Relaxed structures from a DFT study of these cases:
- an S vacancy with added F near the interface of amorphous HfO2 on monolayer MoS2
- an S vacancy near the interface of amorphous HfO2 on monolayer MoS2

They can include metastable forms and reference structures, such as a clean host or a free molecule. Learned potentials proposed many of the starting structures, and made any amorphous part.

A periodic cell (FH8Hf46Mo16O96S31, charge -2, net moment 1 μB), relaxed in r2SCAN+rVV10:
198
Lattice="12.6898 0 0 0 10.9897 0 0 0 19.6023" pbc="T T T"
S 6.076 4.188 1.429
S 4.412 1.387 1.523
S 7.627 1.398 1.491
S 9.25 4.146 1.515
S 12.399 4.124 1.533
S 2.815 4.151 1.48
S 1.265 6.899 1.491
S 4.415 6.922 1.506
S 7.623 6.926 1.469
S 10.805 6.903 1.488
S 2.841 9.667 1.529
S 9.204 9.699 1.528
S 12.386 9.675 1.513
S 1.289 1.366 1.563
S 10.807 1.412 1.586
S 6 9.722 1.564
Mo 4.495 3.281 2.91
Mo 7.621 3.255 3.03
Mo 2.853 5.969 3.046
Mo 6.039 5.992 3.018
Mo 9.204 5.999 3.039
Mo 7.607 8.733 3.042
Mo 10.8 8.737 3.044
Mo 2.846 0.445 3.138
Mo 9.175 0.513 3.104
Mo 12.391 0.478 3.126
Mo 6.039 0.614 3.077
Mo 1.296 3.212 3.102
Mo 10.809 3.26 3.112
Mo 12.387 5.98 3.058
Mo 1.262 8.707 3.066
Mo 4.405 8.722 3.079
F 4.319 0.906 4.574
S 2.969 4.083 4.59
S 6.011 4.119 4.568
S 9.181 4.184 4.616
S 12.408 4.175 4.645
S 1.286 6.864 4.623
S 4.455 6.872 4.598
S 7.604 6.903 4.591
S 10.779 6.902 4.59
S 2.828 9.586 4.648
S 9.185 9.617 4.581
S 12.379 9.603 4.619
S 6.023 9.699 4.595
S 1.287 1.394 4.679
S 10.762 1.409 4.671
S 7.574 1.485 4.684
H 8.981 10.128 6.652
H 11.382 7.447 6.815
H 8.981 3.392 7.127
O 2.514 2.071 7.259
O 11.925 10.693 7.298
O 12.052 2.591 7.382
H 6.296 5.438 7.372
O 12.175 7.523 7.365
O 9.168 10.757 7.363
Hf 10.716 1.204 7.5
O 1.589 4.766 7.623
O 6.698 6.301 7.565
O 3.649 6.613 7.647
O 5.336 3.871 7.803
O 4.314 9.789 7.828
O 8.933 2.83 7.922
O 1.911 9.779 7.979
Hf 3.111 0.52 8.302
O 5.177 1.087 8.266
Hf 3.595 4.716 8.253
Hf 1.042 2.857 8.351
O 11.023 4.994 8.353
Hf 12.666 9.295 8.403
O 7.57 8.965 8.486
Hf 6.601 2.587 8.641
Hf 0.106 5.828 8.556
Hf 3.26 8.219 8.636
Hf 5.988 10.207 8.836
O 1.306 7.505 9.076
O 7.507 0.666 9.245
O 1.052 1.111 9.303
Hf 7.207 7.032 9.261
O 10.447 0.733 9.421
O 9.12 6.429 9.426
O 10.72 8.849 9.422
Hf 9.11 10.058 9.393
O 2.988 3.204 9.598
O 7.48 4.409 9.566
Hf 9.612 4.396 9.601
O 5.304 8.08 9.579
O 0.598 4.263 9.914
O 3.709 5.555 10.153
O 3.181 0.18 10.315
O 12.195 6.547 10.443
O 0.453 9.703 10.365
O 5.965 2.532 10.516
O 11.129 3.193 10.581
O 3.066 8.296 10.768
O 5.802 10.565 10.775
Hf 10.222 7.353 10.939
O 8.451 8.534 10.856
O 8.567 2.646 11.005
O 6.509 6.222 11.104
Hf 1.181 0.52 11.189
Hf 0.885 7.931 11.178
Hf 10.319 1.562 11.303
Hf 4.627 6.967 11.294
O 8.885 10.926 11.313
Hf 7.114 1.058 11.421
Hf 2.945 4.01 11.439
O 10.263 5.338 11.382
Hf 6.855 4.155 11.554
Hf 12.206 4.678 11.631
Hf 4.048 10.184 11.849
O 1.515 5.45 11.967
O 1.802 2.303 12.094
O 11.653 8.261 12.132
O 12.059 0.761 12.188
O 4.891 4.246 12.274
O 5.249 8.602 12.485
O 2.09 10.248 12.493
Hf 8.274 9.295 12.764
O 6.875 2.429 13.039
O 8.216 4.672 13.028
O 9.299 7.392 12.992
O 1.528 7.894 13.038
O 4.561 0.611 13.054
O 3.768 6.551 13.131
O 7.152 10.878 13.186
O 9.824 1.694 13.292
O 12.327 3.588 13.366
O 9.972 9.833 13.518
O 2.795 4.036 13.682
O 12.215 6.161 13.657
Hf 1.805 6.082 13.994
Hf 11.2 0.362 14.132
Hf 1.341 2.603 14.14
Hf 11.077 7.944 14.068
O 6.045 5.955 14.172
Hf 8.553 3.012 14.289
Hf 5.044 7.747 14.332
Hf 4.659 4.475 14.441
Hf 8.078 6.285 14.389
O 7.207 8.315 14.392
Hf 1.627 9.46 14.388
Hf 5.921 0.885 14.46
O 12.276 9.595 14.544
O 1.728 0.547 14.662
O 3.58 9.105 14.841
O 4.802 2.504 15.117
O 10.022 6.17 15.134
Hf 11.589 4.784 15.176
O 12.462 1.766 15.337
O 0.96 4.574 15.326
O 1.378 7.543 15.382
O 7.546 1.786 15.549
O 10.21 3.273 15.454
O 7.831 4.53 15.499
O 3.466 5.851 15.464
O 5.729 10.305 15.683
O 10.208 0.535 15.801
O 9.953 8.707 15.868
O 2.276 2.602 16.101
O 5.267 7.795 16.346
O 12.012 6.554 16.418
O 7.881 6.923 16.465
O 5.317 4.513 16.567
Hf 7.11 8.878 16.61
O 1.664 9.685 16.641
Hf 1.301 0.727 16.712
Hf 3.933 9.527 16.853
Hf 11.242 2.091 17.036
Hf 4.252 2.475 17.087
Hf 10.196 7.117 17.115
O 8.107 10.524 17.128
O 11.853 4.091 17.153
O 3.367 0.538 17.274
Hf 1.247 3.995 17.298
Hf 7.236 5.063 17.33
Hf 0.85 7.742 17.256
O 12.098 0.125 17.388
Hf 3.835 6.009 17.445
Hf 10.282 10.191 17.357
Hf 7.754 1.534 17.533
O 1.652 5.936 17.832
O 3.082 7.926 17.78
O 5.811 1.611 17.904
O 11.623 8.479 17.921
O 0.56 2.217 17.998
O 3.275 4.02 18.017
O 7.894 3.425 18.099
O 5.686 9.355 18.142
O 9.774 1.251 18.18
O 9.19 5.662 18.215
O 8.963 8.515 18.237
O 5.704 6.076 18.477
H 9.548 4.928 18.73
H 5.879 10.04 18.797
H 5.851 6.724 19.178
H 8.836 8.38 19.184

A periodic cell (FH8Hf46Mo16O96S31, charge -2, net moment 1 μB), relaxed in r2SCAN+rVV10:
198
Lattice="12.6898 0 0 0 10.9897 0 0 0 19.6023" pbc="T T T"
S 3.022 9.639 1.447
S 7.714 1.441 1.525
S 1.401 1.451 1.468
S 4.596 1.468 1.54
S 10.949 1.464 1.514
S 9.375 4.176 1.513
S 12.566 4.173 1.524
S 1.457 6.899 1.515
S 10.964 6.914 1.478
S 7.765 6.951 1.507
S 6.195 9.704 1.531
S 9.363 9.716 1.499
S 12.56 9.69 1.47
S 3.065 4.165 1.585
S 6.16 4.192 1.554
S 4.581 6.941 1.567
Mo 2.981 0.484 2.933
Mo 9.359 0.546 3.046
Mo 12.531 0.523 3.045
Mo 9.367 6.021 3.047
Mo 1.45 8.752 3.031
Mo 10.973 8.764 3.011
Mo 6.109 0.479 3.091
Mo 1.452 3.245 3.096
Mo 7.777 3.314 3.075
Mo 10.959 3.283 3.085
Mo 3.026 5.996 3.119
Mo 6.197 6.042 3.091
Mo 12.55 6.013 3.063
Mo 4.597 8.784 3.076
Mo 7.767 8.783 3.064
Mo 4.643 3.276 3.157
S 1.496 1.383 4.583
S 7.739 1.44 4.598
S 10.927 1.434 4.635
F 5.005 1.778 4.6
S 9.37 4.209 4.634
S 12.554 4.193 4.631
S 1.437 6.946 4.635
S 10.945 6.946 4.578
S 4.612 6.958 4.646
S 7.8 6.964 4.619
S 3.032 9.743 4.601
S 9.386 9.676 4.555
S 12.56 9.663 4.563
S 3.034 4.15 4.701
S 6.231 4.238 4.655
S 6.158 9.688 4.687
H 8.957 10.114 6.642
H 11.377 7.438 6.784
H 8.945 3.391 7.123
O 2.461 2.053 7.261
O 11.867 10.664 7.282
O 12.004 2.58 7.39
H 6.25 5.426 7.377
O 12.148 7.51 7.367
O 9.107 10.753 7.351
Hf 10.673 1.187 7.482
O 1.537 4.751 7.624
O 6.658 6.29 7.551
O 3.602 6.599 7.631
O 5.288 3.863 7.794
O 4.265 9.773 7.83
O 8.883 2.819 7.91
O 1.866 9.761 7.978
Hf 3.545 4.704 8.239
Hf 3.06 0.502 8.305
O 5.126 1.074 8.26
Hf 0.995 2.841 8.356
O 10.979 4.978 8.357
Hf 12.622 9.283 8.4
O 7.521 8.952 8.482
Hf 6.549 2.575 8.631
Hf 0.059 5.815 8.559
Hf 3.216 8.197 8.635
Hf 5.941 10.195 8.83
O 1.264 7.487 9.084
O 7.457 0.657 9.238
O 0.998 1.091 9.301
Hf 7.155 7.019 9.254
O 10.4 0.725 9.406
O 9.069 6.415 9.421
O 10.669 8.837 9.416
Hf 9.062 10.048 9.383
O 2.945 3.19 9.589
O 7.427 4.398 9.558
Hf 9.56 4.383 9.6
O 5.252 8.059 9.576
O 0.565 4.249 9.927
O 3.645 5.552 10.138
O 3.129 0.168 10.315
O 12.14 6.534 10.441
O 0.404 9.686 10.365
O 5.913 2.521 10.507
O 11.082 3.183 10.578
O 3.021 8.283 10.774
O 8.4 8.524 10.849
O 5.753 10.553 10.769
Hf 10.168 7.341 10.934
O 8.519 2.637 10.996
O 6.46 6.211 11.098
Hf 1.129 0.504 11.189
Hf 0.835 7.914 11.178
Hf 10.271 1.549 11.293
Hf 4.575 6.943 11.299
O 8.836 10.915 11.303
Hf 7.064 1.048 11.412
Hf 2.874 4.005 11.424
O 10.208 5.326 11.38
Hf 6.797 4.145 11.544
Hf 12.15 4.67 11.632
Hf 3.997 10.165 11.842
O 1.459 5.457 11.965
O 1.745 2.293 12.088
O 11.598 8.247 12.129
O 12.004 0.746 12.184
O 4.829 4.256 12.256
O 5.205 8.587 12.48
O 2.04 10.236 12.492
Hf 8.218 9.284 12.756
O 6.816 2.422 13.028
O 8.155 4.665 13.021
O 9.242 7.381 12.988
O 1.47 7.885 13.04
O 4.505 0.592 13.05
O 3.715 6.548 13.143
O 7.102 10.872 13.178
O 9.769 1.685 13.282
O 12.272 3.578 13.363
O 9.915 9.822 13.512
O 2.735 4.028 13.671
O 12.156 6.15 13.656
Hf 1.748 6.073 13.995
Hf 11.14 0.352 14.129
Hf 1.285 2.592 14.134
Hf 11.019 7.935 14.063
O 5.986 5.95 14.175
Hf 8.496 3.003 14.277
Hf 4.997 7.75 14.334
Hf 4.598 4.469 14.434
Hf 8.021 6.275 14.385
O 7.156 8.306 14.391
Hf 1.569 9.45 14.386
Hf 5.864 0.873 14.452
O 12.218 9.585 14.54
O 1.673 0.536 14.659
O 3.519 9.087 14.841
O 4.744 2.495 15.106
O 9.963 6.161 15.131
Hf 11.53 4.775 15.173
O 12.404 1.754 15.33
O 0.9 4.562 15.322
O 10.152 3.262 15.446
O 1.317 7.532 15.383
O 7.492 1.777 15.537
O 7.773 4.518 15.494
O 3.397 5.825 15.47
O 5.672 10.28 15.659
O 10.147 0.524 15.797
O 9.892 8.699 15.867
O 2.22 2.592 16.095
O 11.951 6.543 16.417
O 5.212 7.783 16.357
O 7.821 6.912 16.461
O 5.254 4.498 16.562
Hf 7.051 8.87 16.609
O 1.605 9.672 16.641
Hf 1.243 0.715 16.708
Hf 3.868 9.51 16.852
Hf 11.186 2.079 17.03
Hf 4.194 2.464 17.078
O 11.792 4.081 17.149
Hf 10.133 7.108 17.111
O 8.044 10.518 17.129
O 3.307 0.527 17.272
Hf 1.186 3.982 17.293
Hf 7.175 5.054 17.325
Hf 0.787 7.729 17.255
O 12.039 0.112 17.382
Hf 3.772 5.988 17.445
Hf 10.221 10.181 17.358
Hf 7.705 1.533 17.519
O 1.588 5.923 17.833
O 3.024 7.908 17.779
O 5.758 1.578 17.874
O 11.559 8.469 17.919
O 0.497 2.205 17.986
O 3.21 4.001 18.023
O 7.824 3.419 18.104
O 5.617 9.394 18.136
O 9.718 1.244 18.175
O 9.127 5.655 18.213
O 8.892 8.505 18.233
O 5.64 6.037 18.488
H 9.487 4.928 18.738
H 5.816 10.174 18.672
H 5.762 6.641 19.234
H 8.759 8.355 19.177

A periodic cell (FH8Hf46Mo16O96S31, charge -1), relaxed in r2SCAN+rVV10:
198
Lattice="12.6898 0 0 0 10.9897 0 0 0 19.6023" pbc="T T T"
S 6.074 4.172 1.425
S 4.416 1.379 1.524
S 7.573 1.353 1.543
S 2.807 4.146 1.476
S 9.235 4.111 1.52
S 12.387 4.103 1.533
S 1.265 6.886 1.498
S 4.418 6.908 1.513
S 7.626 6.903 1.482
S 10.801 6.876 1.496
S 12.389 9.649 1.521
S 2.852 9.662 1.531
S 9.206 9.669 1.546
S 1.293 1.343 1.572
S 10.793 1.377 1.594
S 6.024 9.684 1.563
Mo 4.483 3.273 2.898
Mo 7.6 3.235 3.038
Mo 6.04 5.973 3.023
Mo 9.199 5.966 3.046
Mo 2.889 0.45 3.134
Mo 12.39 0.448 3.131
Mo 5.949 0.498 3.126
Mo 9.166 0.474 3.12
Mo 1.291 3.199 3.097
Mo 10.801 3.228 3.114
Mo 2.85 5.958 3.051
Mo 12.386 5.957 3.063
Mo 1.273 8.694 3.073
Mo 4.438 8.718 3.079
Mo 7.612 8.702 3.069
Mo 10.804 8.706 3.058
F 4.391 0.918 4.575
S 2.958 4.069 4.589
S 5.991 4.099 4.57
S 9.174 4.148 4.622
S 12.403 4.149 4.646
S 1.287 6.851 4.631
S 4.455 6.861 4.601
S 7.608 6.863 4.606
S 10.777 6.866 4.599
S 2.85 9.588 4.648
S 6.026 9.622 4.645
S 9.198 9.586 4.605
S 12.389 9.579 4.63
S 1.3 1.376 4.668
S 7.538 1.436 4.662
S 10.761 1.382 4.673
H 8.999 10.126 6.673
H 11.31 7.444 6.907
H 9.004 3.403 7.138
O 2.504 2.057 7.237
O 11.916 10.683 7.283
O 12.064 2.587 7.353
H 6.297 5.438 7.399
O 12.155 7.522 7.368
O 9.16 10.783 7.362
Hf 10.725 1.206 7.526
O 1.595 4.77 7.612
O 6.702 6.308 7.558
O 3.648 6.625 7.633
O 5.336 3.881 7.793
O 4.314 9.795 7.821
O 8.944 2.824 7.92
O 1.911 9.783 7.968
Hf 3.109 0.523 8.304
O 5.177 1.093 8.259
Hf 1.047 2.859 8.341
Hf 3.599 4.729 8.257
O 11.024 4.992 8.347
Hf 12.665 9.296 8.405
O 7.571 8.976 8.479
Hf 6.598 2.594 8.644
Hf 0.108 5.828 8.559
Hf 3.261 8.225 8.634
Hf 5.987 10.214 8.839
O 1.305 7.512 9.065
O 7.507 0.675 9.247
O 1.048 1.116 9.297
Hf 7.208 7.042 9.259
O 10.464 0.727 9.434
O 9.121 6.434 9.423
O 10.716 8.852 9.415
Hf 9.109 10.064 9.4
O 2.989 3.206 9.583
O 7.481 4.412 9.559
Hf 9.614 4.402 9.605
O 5.304 8.088 9.576
O 0.601 4.265 9.907
O 3.708 5.561 10.149
O 3.177 0.182 10.313
O 12.197 6.55 10.442
O 0.452 9.707 10.361
O 5.96 2.541 10.515
O 11.132 3.196 10.578
O 3.065 8.297 10.767
O 5.8 10.574 10.776
Hf 10.222 7.356 10.938
O 8.45 8.541 10.851
O 8.569 2.655 11.006
O 6.51 6.229 11.098
Hf 1.177 0.525 11.187
Hf 0.886 7.936 11.176
Hf 10.321 1.57 11.312
Hf 4.627 6.971 11.296
O 8.886 10.934 11.314
Hf 7.114 1.067 11.419
Hf 2.944 4.009 11.434
O 10.265 5.342 11.38
Hf 6.855 4.165 11.55
Hf 12.209 4.681 11.631
Hf 4.046 10.19 11.849
O 1.519 5.451 11.962
O 1.801 2.308 12.089
O 11.653 8.267 12.129
O 12.059 0.765 12.195
O 4.891 4.262 12.27
O 5.25 8.607 12.484
O 2.086 10.252 12.49
Hf 8.276 9.305 12.761
O 4.554 0.624 13.049
O 6.873 2.44 13.035
O 8.213 4.685 13.027
O 9.298 7.4 12.989
O 1.525 7.896 13.036
O 3.771 6.559 13.137
O 7.15 10.887 13.18
O 9.825 1.701 13.297
O 12.327 3.59 13.365
O 9.972 9.841 13.52
O 2.797 4.038 13.677
O 12.215 6.164 13.654
Hf 1.805 6.084 13.99
Hf 11.201 0.367 14.136
Hf 1.343 2.606 14.137
Hf 11.078 7.95 14.062
O 6.045 5.965 14.181
Hf 8.556 3.025 14.28
Hf 5.047 7.759 14.332
Hf 5.917 0.896 14.448
Hf 4.66 4.482 14.437
Hf 8.079 6.295 14.389
O 7.21 8.326 14.392
Hf 1.624 9.464 14.384
O 12.275 9.598 14.548
O 1.729 0.551 14.662
O 3.578 9.109 14.836
O 4.807 2.515 15.12
O 10.023 6.179 15.132
Hf 11.59 4.79 15.173
O 12.465 1.771 15.342
O 0.961 4.575 15.323
O 1.383 7.545 15.38
O 7.546 1.797 15.536
O 10.209 3.28 15.458
O 7.836 4.54 15.503
O 3.462 5.846 15.469
O 5.73 10.31 15.665
O 10.206 0.545 15.807
O 9.953 8.719 15.872
O 2.283 2.605 16.101
O 12.013 6.558 16.416
O 5.269 7.809 16.356
O 7.88 6.938 16.469
O 5.317 4.518 16.58
Hf 7.107 8.898 16.593
O 1.664 9.688 16.641
Hf 1.303 0.731 16.712
Hf 3.924 9.528 16.845
Hf 11.246 2.099 17.037
Hf 4.257 2.475 17.086
Hf 10.197 7.123 17.111
O 8.104 10.535 17.146
O 11.857 4.096 17.156
O 3.368 0.542 17.281
Hf 1.251 3.997 17.293
Hf 7.231 5.077 17.326
Hf 0.85 7.743 17.25
O 12.098 0.133 17.399
Hf 3.833 6.008 17.444
Hf 10.284 10.196 17.355
Hf 7.766 1.555 17.508
O 1.655 5.937 17.838
O 3.087 7.93 17.79
O 5.821 1.59 17.906
O 11.63 8.481 17.926
O 0.569 2.223 18.005
O 3.28 4.016 18.029
O 7.868 3.439 18.12
O 5.68 9.427 18.137
O 9.771 1.274 18.187
O 9.194 5.667 18.217
O 8.976 8.522 18.247
O 5.702 6.101 18.488
H 5.872 10.258 18.594
H 9.562 4.905 18.681
H 5.861 6.833 19.097
H 8.852 8.371 19.19

A periodic cell (FH8Hf46Mo16O96S31, charge -1), relaxed in r2SCAN+rVV10:
198
Lattice="12.6898 0 0 0 10.9897 0 0 0 19.6023" pbc="T T T"
S 7.799 1.336 1.403
S 4.564 1.331 1.541
S 10.966 1.342 1.517
S 6.093 4.054 1.542
S 9.356 4.067 1.497
S 12.545 4.081 1.524
S 1.433 6.848 1.549
S 7.723 6.785 1.503
S 10.944 6.811 1.491
S 6.167 9.507 1.475
S 9.363 9.576 1.504
S 12.557 9.585 1.513
S 1.436 1.319 1.56
S 3.013 4.071 1.592
S 4.548 6.834 1.583
S 3.003 9.631 1.567
Mo 6.233 0.393 2.896
Mo 9.338 0.434 3.025
Mo 7.747 3.135 3.02
Mo 9.334 5.901 3.043
Mo 7.747 8.631 3.036
Mo 10.954 8.65 3.037
Mo 12.509 0.41 3.095
Mo 3.005 0.466 3.143
Mo 4.552 3.11 3.141
Mo 1.407 3.161 3.119
Mo 10.938 3.174 3.074
Mo 2.989 5.919 3.134
Mo 6.15 5.888 3.099
Mo 12.524 5.917 3.078
Mo 1.427 8.68 3.106
Mo 4.595 8.679 3.101
S 9.339 9.559 4.55
S 7.673 1.319 4.567
S 10.874 1.336 4.628
F 4.178 1.54 4.563
S 6.186 4.018 4.641
S 9.313 4.071 4.597
S 12.502 4.101 4.646
S 7.755 6.822 4.616
S 10.904 6.823 4.593
S 12.51 9.558 4.624
S 6.178 9.662 4.594
S 1.369 1.323 4.662
S 2.998 4.082 4.689
S 1.4 6.843 4.668
S 4.599 6.841 4.666
S 3.03 9.607 4.677
H 8.974 10.123 6.648
H 11.284 7.464 6.899
H 8.961 3.416 7.127
O 2.458 2.078 7.247
O 11.878 10.69 7.271
O 9.122 10.781 7.339
O 12.02 2.595 7.352
H 6.252 5.454 7.4
O 12.126 7.54 7.368
Hf 10.682 1.209 7.504
O 6.663 6.323 7.548
O 1.549 4.781 7.611
O 3.604 6.636 7.629
O 5.293 3.9 7.79
O 4.276 9.811 7.821
O 8.896 2.839 7.909
O 1.875 9.799 7.967
Hf 3.069 0.54 8.306
O 5.137 1.111 8.251
Hf 0.997 2.873 8.347
Hf 3.554 4.74 8.257
O 10.989 5.006 8.344
Hf 12.631 9.314 8.404
O 7.53 8.986 8.475
Hf 6.559 2.612 8.638
Hf 0.069 5.845 8.559
Hf 3.225 8.238 8.633
Hf 5.95 10.229 8.832
O 1.268 7.528 9.066
O 7.468 0.691 9.233
O 1.003 1.127 9.298
Hf 7.167 7.052 9.254
O 10.42 0.744 9.414
O 9.083 6.449 9.415
O 10.678 8.868 9.41
Hf 9.069 10.075 9.387
O 2.948 3.22 9.587
O 7.439 4.433 9.554
Hf 9.573 4.416 9.598
O 5.263 8.097 9.573
O 0.565 4.282 9.911
O 3.665 5.579 10.147
O 3.138 0.201 10.313
O 12.156 6.566 10.44
O 0.415 9.721 10.362
O 5.921 2.558 10.508
O 11.094 3.212 10.572
O 3.028 8.314 10.767
O 8.411 8.556 10.844
O 5.761 10.591 10.768
Hf 10.181 7.372 10.933
O 8.53 2.672 10.992
O 6.471 6.246 11.097
Hf 1.139 0.541 11.188
Hf 0.847 7.949 11.175
Hf 10.281 1.584 11.298
Hf 4.587 6.985 11.299
O 8.847 10.949 11.3
Hf 7.076 1.083 11.411
Hf 2.901 4.028 11.434
O 10.222 5.357 11.375
Hf 6.813 4.181 11.546
Hf 12.166 4.697 11.63
Hf 4.008 10.207 11.846
O 1.478 5.473 11.962
O 1.76 2.325 12.089
O 11.612 8.283 12.123
O 12.017 0.781 12.185
O 4.85 4.284 12.268
O 5.215 8.626 12.48
O 2.049 10.269 12.489
Hf 8.234 9.321 12.753
O 4.516 0.643 13.042
O 6.835 2.457 13.027
O 8.17 4.702 13.023
O 9.257 7.417 12.983
O 1.483 7.914 13.036
O 3.733 6.582 13.145
O 7.114 10.906 13.172
O 9.783 1.721 13.284
O 12.287 3.608 13.363
O 9.931 9.859 13.509
O 2.756 4.058 13.675
O 12.173 6.182 13.652
Hf 1.764 6.104 13.991
Hf 11.157 0.386 14.126
Hf 1.303 2.624 14.136
Hf 11.035 7.969 14.056
O 6.002 5.987 14.186
Hf 8.514 3.041 14.277
Hf 5.015 7.788 14.333
Hf 5.879 0.915 14.442
Hf 4.617 4.504 14.44
Hf 8.038 6.312 14.385
O 7.173 8.344 14.389
Hf 1.581 9.482 14.381
O 12.232 9.619 14.54
O 1.692 0.569 14.661
O 3.532 9.12 14.833
O 4.766 2.533 15.12
O 9.98 6.197 15.128
Hf 11.548 4.809 15.171
O 12.426 1.787 15.336
O 0.918 4.594 15.321
O 1.336 7.563 15.38
O 7.504 1.819 15.537
O 10.169 3.298 15.451
O 7.793 4.556 15.499
O 3.412 5.856 15.476
O 5.689 10.316 15.638
O 10.164 0.564 15.797
O 9.911 8.738 15.862
O 2.244 2.625 16.101
O 11.967 6.576 16.417
O 5.227 7.827 16.364
O 7.836 6.956 16.462
O 5.272 4.535 16.58
Hf 7.064 8.92 16.593
O 1.618 9.705 16.64
Hf 1.261 0.749 16.709
Hf 3.875 9.543 16.841
Hf 11.207 2.116 17.029
Hf 4.214 2.493 17.087
Hf 10.148 7.143 17.105
O 8.06 10.562 17.133
O 11.814 4.113 17.153
Hf 0.801 7.761 17.249
O 3.325 0.56 17.277
Hf 1.207 4.015 17.291
Hf 7.189 5.097 17.322
Hf 10.238 10.215 17.344
O 12.054 0.149 17.391
Hf 3.788 6.023 17.446
Hf 7.728 1.58 17.514
O 1.605 5.957 17.841
O 3.043 7.946 17.793
O 5.778 1.595 17.901
O 11.574 8.5 17.925
O 0.525 2.239 18.001
O 3.231 4.034 18.036
O 7.817 3.463 18.127
O 5.623 9.503 18.116
O 9.734 1.295 18.177
O 9.154 5.682 18.209
O 8.905 8.539 18.223
O 5.661 6.1 18.495
H 5.805 10.373 18.504
H 9.523 4.922 18.677
H 5.817 6.8 19.141
H 8.794 8.434 19.175
